DFT results

Zr₆CN₅ in C2/m, No. 12; r2SCAN meta-GGA; lattice constant a: 5.644 Å; lattice constant b: 9.779 Å; lattice constant c: 5.649 Å; density: 7.112 g/cm³; mean distance to the nearest neighbour: 2.287 Å; β of the conventional cell: 109.5 °